DFT results

AgAuBr$_{2}$ [C2/m] by HSEsol → magnetic moment 0.00 μB per atom
K$_{5}$Na$_{2}$LiSi$_{8}$ [Pbca] by r²SCAN → magnetic moment 0.00 μB per atom